Computed values

* w-AlN, boron–oxygen defect pair (BAl–ON), charge 0, spin 1/2, about Cs symmetry, nucleus: Al with 4 N at 1.88 to 1.93 Å and 1 B at 2.46 Å, 2.46 Å from the atom with the most spin, mean of 2 alike: PBEsol on HSE06 geometries (remark: the isotropic part lacks core polarization) ²⁷Al isotropic hyperfine coupling constant -1.74 MHz, b(²⁷Al) = (A∥ − A_iso)/2 5.64 MHz
* corundum (Al₂O₃), nickel interstitial (Niᵢ), charge -1, spin 1/2, about C1 symmetry, nucleus: Al with 5 O at 1.79 to 2.15 Å and 1 Ni at 2.18 Å, 2.18 Å from the atom with the most spin: PBEsol on HSE06 geometries (remark: this charge is never the stable one; the isotropic part lacks core polarization) ²⁷Al isotropic hyperfine coupling constant 98.6 MHz, b(²⁷Al) = (A∥ − A_iso)/2 1.82 MHz